Simulation summary

When TiFeBa2O6 in Fm-3m is calculated with r²SCAN+U, the O 2p electron count per atom (filled states) is 5.1 and the band center ε_2p − E_VBM of occupied O states is -2.06 eV.
When MgGa2TiO6 in R3 is calculated with r²SCAN, the O 2p electron count per atom (filled states) is 5.0 and the band center ε_2p − E_VBM of occupied O states is -2.06 eV.
When FeWCl5 in C2/c is calculated with r²SCAN+U+rVV10, the Fe 3d electron count per atom (filled states) is 6.2, the band center ε_3d − E_VBM of occupied Fe states is -3.76 eV, the W 5d electron count per atom (filled states) is 4.4, the band center ε_5d − E_VBM of occupied W states is -2.77 eV, the Cl 3p electron count per atom (filled states) is 5.5 and the band center ε_3p − E_VBM of occupied Cl states is -3.15 eV.
When RuCd2MgO6 in P21/c is calculated with r²SCAN, the Cd 4d electron count per atom (filled states) is 9.9, the cadmium 4d band centre (filled states only, Fermi level at zero) is -7.02 eV, the Ru 4d electron count per atom (filled states) is 5.4, the ruthenium 4d band centre (filled states only, Fermi level at zero) is -4.77 eV, the O 2p electron count per atom (filled states) is 5.1 and the oxygen 2p band centre (filled states only, Fermi level at zero) is -2.91 eV.
We ran r²SCAN+rVV10 on PtSrH2Cl8 in P-1 and found that its Pt 5d electron count per atom (filled states) is 8.0, its band center ε_5d − E_VBM of occupied Pt states is -3.57 eV, its H 1s electron count per atom (filled states) is 0.5, its band center ε_1s − E_VBM of occupied H states is -5.65 eV, its Cl 3p electron count per atom (filled states) is 5.4 and its band center ε_3p − E_VBM of occupied Cl states is -2.16 eV.
When Ga3Pt12Rh in P4/mmm is calculated with r²SCAN, the Rh 4d electron count per atom (filled states) is 8.1, the rhodium 4d band centre (filled states only, Fermi level at zero) is -2.87 eV, the Pt 5d electron count per atom (filled states) is 8.9, the platinum 5d band centre (filled states only, Fermi level at zero) is -3.55 eV, the Ga 4s electron count per atom (filled states) is 1.2 and the gallium 4s band centre (filled states only, Fermi level at zero) is -7.20 eV.
We ran r²SCAN on hexagonal VSi2 and found that its V 3d electron count per atom (filled states) is 4.2, its vanadium 3d band centre (filled states only, Fermi level at zero) is -2.13 eV, its Si 3p electron count per atom (filled states) is 2.8 and its silicon 3p band centre (filled states only, Fermi level at zero) is -4.81 eV.
We ran r²SCAN+U+rVV10 on CoBr3 in C2/m and found that its Co 3d electron count per atom (filled states) is 7.3, its cobalt 3d band centre (filled states only, Fermi level at zero) is -3.66 eV, its Br 4p electron count per atom (filled states) is 5.3 and its bromine 4p band centre (filled states only, Fermi level at zero) is -2.09 eV.
When CrFeTe4 in P2/m is calculated with r²SCAN+rVV10, the Te 5p electron count per atom (filled states) is 4.3 and the tellurium 5p band centre (filled states only, Fermi level at zero) is -2.92 eV.
We ran r²SCAN+rVV10 on GaSiTe3 in P-31m and found that its Te 5p electron count per atom (filled states) is 4.2 and its band center ε_5p − E_VBM of occupied Te states is -2.42 eV.
When Pd6Sr2Si in R-3m is calculated with r²SCAN, the Pd 4d electron count per atom (filled states) is 9.5, the palladium 4d band centre (filled states only, Fermi level at zero) is -2.80 eV, the Si 3p electron count per atom (filled states) is 2.9 and the silicon 3p band centre (filled states only, Fermi level at zero) is -3.77 eV.
When Zr4C2Te in R-3m is calculated with r²SCAN, the Zr 4d electron count per atom (filled states) is 2.9, the C 2p electron count per atom (filled states) is 3.3, the carbon 2p band centre (filled states only, Fermi level at zero) is -3.31 eV, the Te 5s electron count per atom (filled states) is 1.7, the tellurium 5s band centre (filled states only, Fermi level at zero) is -12.49 eV and the Te 5p electron count per atom (filled states) is 4.4.
When SnK2As2S6 in P-3 is calculated with r²SCAN+rVV10, the K 3p electron count per atom (filled states) is 6.0, the band center ε_3p − E_VBM of occupied K states is -12.96 eV, the Sn 5s electron count per atom (filled states) is 1.2, the band center ε_5s − E_VBM of occupied Sn states is -7.91 eV, the Sn 5p electron count per atom (filled states) is 2.0 and the As 4s electron count per atom (filled states) is 1.7.
We ran r²SCAN+U on PdNiBi2O6 in P21/c and found that its Pd 4d electron count per atom (filled states) is 7.9, its band center ε_4d − E_VBM of occupied Pd states is -4.14 eV, its O 2p electron count per atom (filled states) is 5.0 and its band center ε_2p − E_VBM of occupied O states is -3.36 eV.
We ran r²SCAN on Al3Ta2Y4C3 in C2/c and found that its Y 4d electron count per atom (filled states) is 2.0, its yttrium 4d band centre (filled states only, Fermi level at zero) is -2.31 eV, its Ta 5d electron count per atom (filled states) is 3.7, its tantalum 5d band centre (filled states only, Fermi level at zero) is -2.77 eV, its Al 3p electron count per atom (filled states) is 2.3 and its aluminum 3p band centre (filled states only, Fermi level at zero) is -2.23 eV.
When SrBaGe in P4/nmm is calculated with r²SCAN, the Ba 5p electron count per atom (filled states) is 6.0, the band center ε_5p − E_VBM of occupied Ba states is -14.32 eV, the Ge 4s electron count per atom (filled states) is 1.7, the band center ε_4s − E_VBM of occupied Ge states is -7.25 eV, the Ge 4p electron count per atom (filled states) is 4.4 and the band center ε_4p − E_VBM of occupied Ge states is -1.00 eV.
We ran r²SCAN on Mg4Zn3 in R-3 and found that its Zn 3d electron count per atom (filled states) is 10 and its zinc 3d band centre (filled states only, Fermi level at zero) is -7.66 eV.
When SnCuNaS3 in P21/m is calculated with r²SCAN, the Cu 3d electron count per atom (filled states) is 9.7, the band center ε_3d − E_VBM of occupied Cu states is -2.07 eV, the Sn 5s electron count per atom (filled states) is 1.2, the band center ε_5s − E_VBM of occupied Sn states is -8.72 eV, the Sn 5p electron count per atom (filled states) is 1.9 and the S 3p electron count per atom (filled states) is 4.8.
We ran r²SCAN on InZn4Pd5 in P4/mmm and found that its Pd 4d electron count per atom (filled states) is 9.5, its palladium 4d band centre (filled states only, Fermi level at zero) is -3.33 eV, its Zn 3d electron count per atom (filled states) is 10, its zinc 3d band centre (filled states only, Fermi level at zero) is -7.51 eV, its In 5s electron count per atom (filled states) is 1.0 and its indium 5s band centre (filled states only, Fermi level at zero) is -6.76 eV.
We ran r²SCAN on SnPd14Te in P4/mmm and found that its Te 5s electron count per atom (filled states) is 1.7, its tellurium 5s band centre (filled states only, Fermi level at zero) is -12.62 eV, its Te 5p electron count per atom (filled states) is 3.7 and its tellurium 5p band centre (filled states only, Fermi level at zero) is -5.63 eV.
We ran r²SCAN+rVV10 on W2RuTe4 in P1 and found that its Ru 4d electron count per atom (filled states) is 7.3, its band center ε_4d − E_VBM of occupied Ru states is -3.19 eV, its W 5d electron count per atom (filled states) is 5.1, its band center ε_5d − E_VBM of occupied W states is -2.85 eV, its Te 5s electron count per atom (filled states) is 1.8 and its band center ε_5s − E_VBM of occupied Te states is -11.63 eV.
When Ga10NiLa2 in I4/mmm is calculated with r²SCAN, the Ga 4s electron count per atom (filled states) is 1.0, the gallium 4s band centre (filled states only, Fermi level at zero) is -7.01 eV, the Ga 4p electron count per atom (filled states) is 2.1 and the gallium 4p band centre (filled states only, Fermi level at zero) is -3.81 eV.
When InK2Cl3 in Pmmn is calculated with r²SCAN+rVV10, the K 3p electron count per atom (filled states) is 6.0, the band center ε_3p − E_VBM of occupied K states is -12.98 eV, the In 5s electron count per atom (filled states) is 1.8, the band center ε_5s − E_VBM of occupied In states is -2.37 eV, the In 5p electron count per atom (filled states) is 0.9 and the Cl 3p electron count per atom (filled states) is 5.7.
We ran r²SCAN on BiScP2O8 in P-3m1 and found that its P 3p electron count per atom (filled states) is 1.0, its band center ε_3p − E_VBM of occupied P states is -4.95 eV, its O 2p electron count per atom (filled states) is 5.0 and its band center ε_2p − E_VBM of occupied O states is -2.64 eV.